Calculated properties

At the B3LYP-D4/C-PCM level, the first transition structure for solution-phase (water) oxidation of the Ga–Sb linkage of Ga(OH)2(H2O)–SbH2, a cluster model of GaSb, by H2O2 (3 further explicit waters, etchant at 1 mol/L, multistep oxidation; at this point: Ga-O forms, Ga-O breaks and 3 H transfers) shows a gallium–antimony separation along the bond to the leaving group of 2.640 Å, a magnitude of the imaginary frequency ν‡ of 698 cm-1, a gallium–oxygen separation along the forming bond of 2.034 Å and an angle between the forming bond and the leaving-group bond of 97 deg.